First-principles data

* NbN (Fm-3m): DFT-PBE energy of formation -1.0 eV per atom [expt.: NbN (phase not stated): formation enthalpy -56.2 kcal/mol (298 K)]
* Cd2BeSSe2 (I-4m2): DFT-r2SCAN static permittivity 10
* cubic Ge1 Mg4 O8 Si1 (F-43m, cubic): rigid-ion Morse (force field) (remark: without LO-TO splitting) top optical phonon 896 cm⁻¹
* hexagonal Mo1 S4 Ta1 (P-6m2, hexagonal): DFT (LDA) volume 17 Å³ per atom
* rhombohedral Au1 Ga1 S1 Se1 (R3m, rhombohedral): DFT-PBE density of states within about 0.2 eV of the Fermi level 0.416 states/eV per atom, mean Fermi velocity 6.094 10⁵ m/s
* rhombohedral As2 Co1 Mn1 V2 (R3m, rhombohedral): PET-OMat-S (machine-learned potential) volume 14 Å³ per atom
* NaCl-type scandium antimonide: DFT-PBEsol (remark: without LO-TO splitting) top optical phonon 220 cm⁻¹
* SrCd2As2 (P-3m1), +3% uniaxial strain along [1-100], other dimensions held: PET-MAD-S 1.6 (machine-learned potential) (remark: without LO-TO splitting) top optical phonon 155 cm⁻¹